Calculated properties

According to r2SCAN+rVV10, KPbScBr6 (P-31c) has a mean Bader charge (K) of 0.86 e, a mean Bader charge (Pb) of 1.22 e, a mean Bader charge (Sc) of 1.93 e and a mean Bader charge (Br) of -0.67 e.

At the HSE06 level, LiTlSrO3 (P21/m) shows a calculated least direct gap of 2.70 eV, a calculated band gap with spin-orbit coupling of 2.48 eV and a calculated least direct gap with spin-orbit coupling of 2.70 eV.

According to r2SCAN, Al4 Ba1 Ga3 (P4/mmm) has a volume of 21.0 Å³ per atom.

At the r2SCAN level, Ag1 Eu1 Pt4 (F-43m) shows a sizes of spin moments (with spin-orbit coupling, Eu) of 6.59 μB and a net spin moment (with spin-orbit coupling) of 6.78 μB per formula unit.

At the HSE06 level, NaCo(CO3)2 (R-3) shows a calculated least direct gap of 4.23 eV.

At the r2SCAN+rVV10 level, Br3 Cs1 H2 (C2/c) shows a mean Bader basin volume (Cs) of 38.3 Å³, a mean Bader basin volume (H) of 4.2 Å³ and a mean Bader basin volume (Br) of 38.7 Å³.

According to r2SCAN+U, Ag1 Fe1 Mo2 O8 (C2/c) has a field gradient Vzz (Ag) of 4.35 ×10²¹ V/m², a field gradient's asymmetry (Ag) of 0.55, a field gradient Vzz (Fe) of -1.41 ×10²¹ V/m², a field gradient's asymmetry (Fe) of 0.79, a field gradient Vzz (Mo) of 4.55 ×10²¹ V/m² and a field gradient's asymmetry (Mo) of 0.31.

According to r2SCAN+rVV10, Bi4 Mg1 S7 (Cm) has an electron mass (along b) of 0.15 m_e, an electron mass (along a) of 0.25 m_e and an electron mass (normal to the ab plane) of 10 m_e.

According to r2SCAN+rVV10, N1 Sr2 Tl1 (Cmcm) has a plasma frequency of 2.73 eV, a rms Fermi velocity of 4.33 ×10⁵ m/s, a resistivity times mean free path of 30.8 ×10⁻¹⁶ Ω m², a lowest plasma frequency of 0.83 eV, a highest plasma frequency of 3.91 eV and a resistivity times mean free path along best axis of 16.2 ×10⁻¹⁶ Ω m².

According to r2SCAN+rVV10, Br8 Cs3 Li2 Sc1 (P-3m1) has an electron mass (in the ab plane) of 4.1 m_e.

According to r2SCAN+rVV10, Pu1 Rb1 Te4 (P4/nbm) has a nearest neighbours (Te–Te) of 2.79 Å, a nearest neighbours (Pu–Te) of 3.25 Å and a nearest neighbours (Rb–Te) of 3.75 Å.

At the r2SCAN+rVV10 level, At4 Li2 Zn1 (I-42m) shows an electron mass (in the ab plane) of 0.25 m_e and an electron mass (along c) of 0.33 m_e.

At the r2SCAN level, ordered AuIn0.8Al0.2 (P1) shows a states at the Fermi level of 0.31 per eV per atom.

According to r2SCAN, KGaH2 (Pnma) has a nearest neighbours (Ga–H) of 1.64 Å and a nearest neighbours (K–H) of 2.81 Å.

According to r2SCAN, As2 Ni1 Rh1 Sr1 (I-4m2) has a resistivity times mean free path along worst axis of 26.7 ×10⁻¹⁶ Ω m².

At the r2SCAN+U level, Al1 B2 Mn2 O8 Y1 (Pc) shows an energy of formation of -2.85 eV per atom.

At the HSE06 level, F3 Mo1 (R-3c) shows a calculated band gap of 4.03 eV.

According to r2SCAN+U, Li6Mn5SbO12 (C2) has a mean Bader basin volume (Li) of 3.2 Å³, a mean Bader basin volume (Mn) of 8.8 Å³, a mean Bader basin volume (Sb) of 8.9 Å³ and a mean Bader basin volume (O) of 14.9 Å³.

At the r2SCAN+rVV10 level, Ca2 Ga1 Ni1 (R3m) (remark: metallic, and in good metals electrons carry most of the heat) shows an electronic thermal conductivity by Wiedemann Franz at 300 K (r2SCAN) of 30 W/(m K), a bulk over shear modulus of 4.40, a longitudinal sound speed of 3.54 km/s, a transverse sound speed of 1.48 km/s, a mean sound speed of 1.67 km/s, a Debye temperature of 166 K and a minimum lattice thermal conductivity of 0.40 W/(m K).

At the r2SCAN level, NiAsS (Pmn21) shows a states at the Fermi level per eV per atom of its element (Ni 3d) of 0.75, a states at the Fermi level per eV per atom of its element (As 4s) of 0.083, a states at the Fermi level per eV per atom of its element (As 4p) of 0.25 and a states at the Fermi level per eV per atom of its element (S 3p) of 0.23.

At the r2SCAN level, Cu3 Si1 Sr3 (C2/m) shows a resistivity times mean free path along worst axis of 66.7 ×10⁻¹⁶ Ω m².

At the r2SCAN level, ZrAuSb2 (Amm2) shows a field gradient Vzz (Zr) of -2.03 ×10²¹ V/m², a field gradient's asymmetry (Zr) of 0.57, a quadrupole coupling size (Zr) of 8.64 MHz and a highest NQR line (Zr) of 2.45 MHz.

According to r2SCAN+U, Cl6 K2 Mn1 V1 (P21/c) has an energy above hull of 14 meV/atom and a density of 2.70 g/cm³.

At the r2SCAN + SOC level, Al2 F9 In3 (R-3c) shows a r2SCAN gap with the coupling of 4.04 eV.